Relaxed structures from a DFT study of C on Si's site near the interface of SiO2 on 4H-SiC(1-100)

They can include metastable forms and reference structures, such as a clean host or a free molecule. Learned potentials proposed many of the starting structures, and made any amorphous part.

A periodic cell (C161H8O138Si223, charge +1, net moment 1 μB), relaxed in HSE06:
530
Lattice="12.3112 10.0772 0 -12.3112 10.0772 0 -0.1149 0.7693 25.09" pbc="T T T"
Si -4.801 15.241 0.148
Si -4.672 5.171 0.195
C -4.536 7.072 0.209
C 7.735 7.071 0.193
C -7.704 7.186 0.167
C 1.522 7.194 0.247
C 4.61 7.551 0.15
H -9.27 10.005 0.192
H 3.022 10.059 0.192
Si 4.525 15.353 0.185
Si 1.562 5.314 0.32
Si 1.463 15.366 0.322
C 1.484 17.254 0.251
C 4.476 4.649 0.404
Si -1.523 5.151 0.359
C -1.551 7.041 0.375
Si -1.613 15.219 0.359
C -1.588 17.11 0.372
C -6.451 14.636 1.025
C -3.127 4.549 1.135
Si -9.257 7.745 1.142
Si -6.142 7.755 1.066
Si 3.056 7.803 1.144
Si 6.183 7.824 1.056
C 6.178 9.709 1.15
Si 3.022 12.868 1.13
C -3.249 14.621 1.123
C 6.085 14.67 1.068
Si -0.007 2.645 1.17
Si -3.111 2.706 1.239
Si 3.022 2.661 1.182
C 0.063 4.538 1.17
C 3.206 4.626 1.173
Si -3.089 7.754 1.211
Si -0.02 7.766 1.193
Si 9.2 7.753 1.204
C -9.27 9.615 1.218
C -6.146 9.639 1.176
C -0.078 9.644 1.207
C -3.123 9.652 1.194
C 3.033 9.671 1.219
C 9.192 9.654 1.187
Si -6.239 12.696 1.166
Si -0.032 12.733 1.167
Si -3.15 12.776 1.23
Si 6.109 12.794 1.161
C -0.045 14.616 1.177
C 3.025 14.757 1.194
Si -0.04 17.826 1.19
C -0.077 19.709 1.207
Si 4.598 10.305 2.027
C -7.764 12.129 2.045
C 1.517 12.178 2.038
C 4.555 12.197 2.008
C -1.555 2.084 2.08
C 1.518 2.069 2.065
Si -10.817 10.242 2.064
Si -7.717 10.233 2.053
Si -4.651 10.253 2.103
Si -1.595 10.266 2.106
Si 1.486 10.291 2.059
Si 7.675 10.291 2.096
Si 10.725 10.261 2.105
C -4.696 12.162 2.078
C -1.588 12.163 2.074
C 7.649 12.182 2.08
C 6.145 7.121 2.839
Si -6.197 5.221 2.887
Si -3.119 5.215 2.921
Si -0.007 5.204 2.95
Si 6.065 5.224 2.888
C -6.16 7.117 2.866
C -0.017 7.101 2.946
C 3.063 7.128 2.91
Si -3.159 15.291 2.912
C -0.031 17.177 2.949
C 3.052 17.211 2.93
Si 3.092 5.242 2.972
C -3.098 7.109 2.958
Si -0.043 15.277 2.951
Si 3.041 15.325 2.958
C -3.112 17.185 2.95
Si -1.563 2.704 3.842
Si 1.514 2.699 3.842
C -4.658 4.599 3.806
C -1.566 4.592 3.811
C 1.537 4.591 3.825
C 4.589 4.587 3.842
Si -7.708 7.739 3.799
Si -4.645 7.732 3.821
Si -1.56 7.734 3.843
Si 1.517 7.747 3.827
Si 7.662 7.74 3.812
Si 4.607 7.759 3.783
C -10.813 9.627 3.836
C -7.717 9.625 3.826
C 1.5 9.635 3.826
C 4.597 9.645 3.801
C 7.667 9.628 3.843
Si -7.741 12.769 3.834
Si -4.67 12.782 3.841
Si -1.58 12.783 3.836
Si 1.507 12.789 3.821
Si 4.571 12.793 3.803
Si 7.659 12.791 3.839
C -4.697 14.67 3.786
C -1.605 14.67 3.808
C 1.501 14.676 3.844
C 4.586 14.681 3.811
Si -1.568 17.808 3.84
Si 1.51 17.814 3.834
C -4.644 9.622 3.856
C -1.576 9.623 3.858
C 10.735 9.621 3.858
Si -0.034 0.18 4.732
C -0.028 2.08 4.718
Si -9.266 10.25 4.714
Si -6.186 10.254 4.722
Si -3.109 10.259 4.74
Si -0.033 10.263 4.727
Si 3.048 10.266 4.7
Si 6.125 10.269 4.709
Si 9.203 10.261 4.737
C -9.269 12.148 4.715
C -6.2 12.149 4.703
C -3.12 12.158 4.715
C -0.037 12.16 4.707
C 3.041 12.16 4.696
C 6.114 12.161 4.689
C 9.206 12.159 4.719
Si -4.649 5.228 5.59
Si -1.568 5.226 5.595
Si 1.515 5.227 5.617
Si 4.588 5.229 5.609
C -7.714 7.119 5.581
C -4.643 7.118 5.594
C -1.562 7.116 5.61
C 1.515 7.12 5.604
C 4.598 7.124 5.568
C 7.662 7.119 5.584
Si -4.665 15.305 5.583
Si -1.584 15.303 5.592
Si 1.499 15.302 5.619
Si 4.587 15.302 5.589
C -1.57 17.192 5.608
C 1.508 17.195 5.613
Si -0.036 2.706 6.491
C -3.101 4.596 6.478
C -0.036 4.596 6.49
C 3.051 4.594 6.501
Si -6.178 7.742 6.479
Si -3.103 7.743 6.493
Si -0.03 7.742 6.503
Si 3.059 7.744 6.483
Si 6.132 7.748 6.473
C -9.267 9.627 6.486
C -6.181 9.629 6.487
C -3.099 9.632 6.504
C -0.032 9.63 6.496
C 3.046 9.632 6.475
C 6.13 9.634 6.477
C 9.211 9.632 6.502
Si -9.272 12.779 6.486
Si -6.189 12.779 6.471
Si -3.108 12.783 6.492
Si -0.041 12.784 6.481
Si 3.039 12.783 6.47
Si 6.124 12.782 6.459
Si 9.21 12.784 6.493
C -6.192 14.667 6.471
C -3.118 14.672 6.472
C -0.052 14.673 6.491
C 3.048 14.672 6.493
C 6.122 14.669 6.463
Si -3.107 17.821 6.489
Si -0.035 17.817 6.505
Si 3.056 17.814 6.489
C -0.034 19.706 6.5
C -7.725 12.152 7.33
C 4.586 12.156 7.32
C 7.664 12.158 7.348
C -1.562 2.088 7.396
C 1.494 2.078 7.361
Si -10.809 10.259 7.381
Si -7.724 10.256 7.36
Si -4.64 10.262 7.375
Si -1.562 10.266 7.396
Si 1.505 10.263 7.373
Si 4.588 10.262 7.352
Si 7.67 10.265 7.37
Si 10.748 10.266 7.398
C -4.65 12.155 7.353
C -1.566 12.165 7.39
C 1.492 12.157 7.35
C -6.168 7.115 8.243
C 6.143 7.117 8.239
Si -6.19 15.303 8.238
Si 6.122 15.301 8.232
Si -3.1 5.229 8.26
Si -0.048 5.226 8.28
Si 3.051 5.223 8.288
C -3.1 7.121 8.265
C -0.037 7.118 8.284
C 3.061 7.118 8.266
Si -3.108 15.306 8.257
Si -0.056 15.302 8.277
Si 3.05 15.299 8.28
C -3.104 17.199 8.262
C -0.042 17.195 8.285
C 3.059 17.193 8.271
Si 1.484 2.696 9.13
C -4.654 4.595 9.088
C 1.487 4.587 9.149
Si -7.691 7.73 9.142
Si -4.636 7.748 9.149
Si 4.622 7.733 9.139
Si 7.674 7.75 9.148
C -7.716 9.614 9.12
C -4.631 9.633 9.141
C 1.5 9.629 9.149
C 4.596 9.616 9.114
C 7.681 9.634 9.139
Si -7.72 12.781 9.082
Si -4.649 12.785 9.121
Si 1.483 12.774 9.121
Si 4.591 12.782 9.073
Si 7.663 12.786 9.117
C -4.656 14.672 9.092
C 1.484 14.665 9.141
Si -1.56 2.713 9.185
C -1.582 4.605 9.206
C 4.607 4.594 9.165
Si -1.581 7.748 9.182
Si 1.512 7.743 9.152
C -10.813 9.628 9.155
C -1.555 9.637 9.171
C 10.755 9.637 9.173
Si -1.562 12.79 9.181
C -1.589 14.682 9.202
C 4.606 14.671 9.16
Si -1.584 17.825 9.181
Si 1.51 17.818 9.152
C -9.26 12.122 9.908
C 3.05 12.124 9.9
C 6.108 12.148 9.946
Si -9.253 10.226 10.007
Si 3.06 10.228 10.001
Si -6.183 10.264 9.989
Si -3.095 10.274 10.042
Si 6.128 10.265 9.985
Si 9.217 10.275 10.043
C -6.203 12.147 9.953
C -3.117 12.157 10.013
C 9.195 12.158 10.013
C -0.016 2.097 10.106
Si -0.024 10.27 10.08
C -0.017 12.174 10.099
Si -0.025 20.347 10.087
Si -4.663 5.235 10.836
Si -4.663 15.313 10.838
Si 1.48 5.235 10.918
C -7.646 7.113 10.924
C -4.631 7.134 10.929
C 1.517 7.125 10.927
C 4.667 7.114 10.922
C 7.68 7.135 10.929
Si 1.478 15.312 10.91
C 1.515 17.202 10.927
Si 4.649 5.221 10.976
Si -1.594 5.257 11.017
C -1.601 7.151 10.987
Si -1.597 15.334 11.011
Si 4.647 15.297 10.972
C -1.604 17.228 10.986
Si -9.276 12.776 11.605
Si 3.034 12.776 11.598
C 3.034 4.587 11.733
C 6.138 9.681 11.749
Si -6.244 12.754 11.705
Si 6.067 12.754 11.699
C 3.031 14.664 11.729
C -3.193 4.565 11.774
Si 3.112 7.697 11.765
Si -6.136 7.806 11.824
Si -0.032 7.76 11.805
Si 6.177 7.808 11.825
C -9.236 9.568 11.785
C 3.075 9.569 11.78
C -6.173 9.679 11.752
C -3.09 9.697 11.829
C 9.223 9.699 11.832
Si -3.102 12.763 11.784
Si 9.208 12.764 11.784
C -6.104 14.627 11.845
C -3.192 14.642 11.773
C 6.207 14.626 11.841
Si -0.034 17.838 11.805
Si 3.108 17.773 11.766
Si -0.014 2.752 11.922
C -0.047 4.648 11.929
Si -3.139 7.821 11.866
C -0.019 9.625 11.876
Si -0.014 12.829 11.916
C -0.049 14.725 11.917
Si -3.138 17.9 11.867
C -0.018 19.703 11.883
C 1.614 2.051 12.648
Si -7.719 10.28 12.641
Si 4.591 10.283 12.637
C 1.615 12.128 12.642
C -7.797 12.169 12.581
C -4.708 12.201 12.625
C 4.514 12.171 12.574
C 7.602 12.201 12.621
C -1.578 2.09 12.707
Si -10.738 10.221 12.686
Si 1.571 10.222 12.677
Si -4.662 10.334 12.661
Si 7.648 10.336 12.659
C -1.576 12.165 12.703
Si -1.549 10.293 12.784
Si 10.764 10.296 12.793
O -3.618 4.943 13.127
O -3.615 15.022 13.124
O 3.288 6.925 13.215
O 3.277 17 13.216
O -0.081 7.098 13.304
O -0.084 17.175 13.302
Si 2.994 5.337 13.436
Si 2.983 15.411 13.433
O -5.926 7.506 13.45
O 6.389 7.512 13.452
O -3.342 7.568 13.495
Si -5.154 14.526 13.506
Si 7.152 14.524 13.505
O -3.339 17.649 13.497
Si 0.085 5.507 13.62
Si 0.076 15.581 13.606
H -1.648 2.482 13.73
H -1.644 12.555 13.727
O 2.122 2.531 13.926
O 2.123 12.602 13.922
O -4.995 12.915 13.862
O 7.312 12.913 13.859
H -7.678 9.828 14.046
H 4.63 9.831 14.042
Si -8.55 12.858 14.114
Si 3.762 12.859 14.108
O 1.572 5.255 14.181
O -10.563 9.716 14.215
O -4.702 9.729 14.174
O 1.734 9.71 14.204
O 7.609 9.734 14.173
O 1.558 15.324 14.174
O 4.004 4.404 14.309
Si -4.655 8.103 14.322
Si 7.66 8.109 14.326
O 3.995 14.483 14.305
O -1.487 9.834 14.357
O 10.837 9.851 14.371
O -5.687 5.119 14.837
O -0.888 5.092 14.839
O -5.666 15.206 14.841
O -0.921 15.161 14.802
O -8.123 12.167 15.482
O 4.203 12.172 15.474
O 2.795 7.743 15.742
Si 1.768 9.004 15.653
O 2.816 17.821 15.746
Si 1.786 19.081 15.662
O -4.653 7.83 15.915
O 7.669 7.843 15.92
Si -1.121 9.42 15.885
Si -1.103 19.509 15.897
O 0.242 8.536 15.953
O 0.257 18.62 15.958
Si -0.925 4.691 16.406
Si -0.964 14.761 16.368
Si -6.191 15.244 16.364
Si 6.129 15.237 16.371
O -1.243 3.107 16.495
O -7.207 6.412 16.475
O 5.078 6.407 16.453
O -1.288 13.179 16.459
O -2.35 8.682 16.598
O -2.334 18.77 16.604
O -9.996 10.099 16.745
O 2.298 10.107 16.726
Si -8.302 7.527 16.836
Si 3.992 7.527 16.825
O -0.797 10.702 16.791
O 11.538 10.706 16.819
Si -8.082 12.916 16.916
Si 4.212 12.922 16.909
O -6.789 13.855 16.935
O 5.498 13.869 16.957
O 3.005 3.871 17.136
O -2.132 5.464 17.129
O -7.66 9.022 17.094
O 4.632 9.023 17.084
O 2.964 13.929 17.103
O 0.462 15.003 17.133
O -2.169 15.535 17.094
O 0.497 4.93 17.189
O -4.836 5.241 17.211
Si -3.801 8.356 17.227
Si 8.526 8.368 17.232
O -4.875 15.366 17.24
Si -0.559 2.039 17.495
Si -0.611 12.115 17.469
O 0.995 2.42 17.721
Si -8.69 10.15 17.714
Si 3.601 10.156 17.697
O 0.936 12.502 17.716
Si 1.539 14 17.837
Si 1.583 3.921 17.873
O -8.092 11.644 17.922
O 4.201 11.646 17.912
Si -3.49 5.535 18.002
O -4.524 9.639 17.962
O 7.808 9.656 17.964
Si -3.505 15.621 17.999
O 3.265 7.111 18.218
O 3.272 17.191 18.223
O -3.643 7.14 18.322
O -3.624 17.23 18.329
O -1.276 12.216 18.931
O -1.184 2.159 18.972
O -3.435 14.451 19.14
O -3.416 4.382 19.157
O -9.095 9.606 19.187
O 3.187 9.612 19.168
O 1.869 4.296 19.426
O 1.809 14.407 19.376
Si 3.338 8.04 19.542
Si -4.292 10.202 19.498
Si 8.04 10.228 19.497
Si -8.966 8.028 19.558
O -2.724 9.778 19.638
O 9.608 9.815 19.642
O -4.42 11.864 19.777
O 7.925 11.884 19.793
O 4.812 7.807 20.148
O -7.497 7.774 20.17
Si -3.761 13.335 20.299
Si 8.59 13.347 20.323
O -0.608 8.154 20.394
O -0.609 18.262 20.367
O 2.094 7.639 20.465
O -5.302 9.32 20.47
O 7.021 9.345 20.459
Si -1.038 12.25 20.53
O 2.085 17.718 20.467
Si -0.981 2.183 20.574
Si -1.638 9.378 20.76
Si -1.633 19.472 20.768
Si 1.28 4.328 20.924
Si 1.203 14.424 20.87
O 0.186 13.176 21.017
O -2.361 2.84 21.099
O 0.264 3.081 21.1
O 0.48 5.731 21.111
Si 0.64 7.35 21.089
Si -6.199 8.074 21.074
Si 6.102 8.119 21.06
O -0.787 10.732 21.052
O 11.536 10.738 21.096
O -2.416 12.887 21.088
O 0.404 15.831 21.052
Si 0.62 17.438 21.071
O -5.368 6.688 21.258
O 6.899 6.714 21.259
O -4.552 14.275 21.41
O 7.807 14.268 21.446
O 2.547 4.146 22.015
O -2.629 8.983 21.966
O 9.672 8.97 21.954
O 2.426 14.227 21.953
Si -4.548 15.734 22.145
Si -4.503 5.654 22.173
O -3.065 6.432 22.375
O -3.11 16.5 22.368
O -6.812 8.354 22.54
O 5.474 8.442 22.513
O 0.662 7.886 22.602
O 0.624 17.974 22.585
Si -2.932 7.897 23.084
O -9.376 8.957 23.134
O 2.928 9.076 23.085
Si -2.956 17.966 23.074
Si 2.733 14.586 23.499
Si 2.772 4.424 23.586
Si 1.423 8.824 23.645
Si -7.839 8.917 23.624
Si 4.471 9.116 23.557
O -4.992 5.476 23.724
O -11.533 10.302 23.708
O 0.742 10.309 23.703
O 4.984 10.666 23.657
O -5.072 15.538 23.686
Si 1.406 18.862 23.658
O -7.363 10.486 23.759
O 4.082 15.496 23.77
O 1.594 5.468 23.911
O -4.299 8.248 23.932
O 7.978 8.233 23.919
O -4.679 10.972 23.88
O -1.833 10.952 23.914
O 7.665 11.004 23.866
O 10.506 10.951 23.912
O 1.446 15.493 23.919
H -1.58 5.501 24.04
H -1.671 15.565 24.042
O -1.654 8.119 24.063
O -1.686 18.187 24.06
O 4.238 5.205 24.195
Si 6.192 11.268 24.543
Si -0.319 1.032 24.582
O 2.809 3.168 24.623
Si -0.346 11.123 24.583
Si -6.151 11.169 24.57
Si -3.256 11.282 24.619
Si 9.084 11.295 24.617
O 2.851 13.343 24.577
O -0.071 2.652 24.785
O -0.11 12.737 24.781
O -6.386 12.78 24.766
O -3.262 12.902 24.825
O 6.002 12.869 24.76
O 9.104 12.913 24.831
